formula & case & theory & remark & result \\
\hline
[Co(C$_{2}$H$_{3}$O$_{2}$)(H$_{2}$O)$_{5}$]⁺ in aqueous solution & octahedral, quartet, ligand bound by 1 carboxyl O; ligand, in any protonation state: acetate & ωB97M-V/SMD//B3LYP-D4 with no outer waters & - & IAO net charge q(Co) 1.42 e; intrinsic atomic orbital charge on the acetate ligand -0.75 e; average intrinsic atomic orbital (IAO) charge per coordinated water molecule 0.07 e; highest IAO charge on any H atom 0.433 e; N$_{α}$ − N$_{β}$ on Co 2.80 \\
low-density a-InGaZnO$_{4}$ model with ρ = 5.53 g·cm⁻³ & In atom (bonded to 5 O; 3.07 Å from the defect) at an O vacancy holding one H (charge -1; as H on metal; the missing O was bonded to 3 In and 1 Ga; nearest metals Ga at 2.0 Å, In at 2.2 Å, In at 2.3 Å, In at 2.7 Å and In at 3.0 Å) & r2SCAN meta-GGA & not checked against measurements; a learned potential made the glass; metals trap two of the electrons, and in HSE06 such forms are almost never as stable as charge +1; without the cell's charged background, about 0.2 eV higher per unit of positive charge; with the core hole its sign may differ & initial-state In 1s core-level shift (CLS) from the mean In binding energy in the defect-free film -0.07 eV; initial-state In 1s core-level shift (CLS) from the same atom's binding energy in the pristine structure 0.15 eV \\
amorphous Si3N4 with 4.3 NH2 and 4.3 NH per nm² & reaction N-H* + Ti(NMe2)4 → N-Ti(NMe2)3* + HNMe2 (Ti(NMe2)4 = tetrakis(dimethylamido)titanium), 1.16 nm² cell & optB88-vdW//r2SCAN+rVV10 & r2SCAN+rVV10 missed its lab check on barriers; its edge-sharing tetrahedra may be unusually reactive; one patch of a glass that a learned potential made; the slab has a lower form & barrier height measured from the adsorbed state 0.54 eV; E$_{TS}$ − E(separated reactants) -0.59 eV \\
hydroxylated m-HfO$_{2}$(-111) with 2.3 terminal and 2.3 bridging OH groups per nm² & band of the O-H stretch of OH bonded to Hf (one mode per cell) at the reacting site before the step O-H* + SiMe2(NMe2)2 → O-SiMe2(NMe2)* + HNMe2, A$_{cell}$ = 1.3 nm² & r2SCAN+rVV10 & - & ⟨d⟩ of the stretching bonds 0.961 angstrom; bond-projected interatomic force constant in Cartesian coordinates 49.7 eV/Å² \\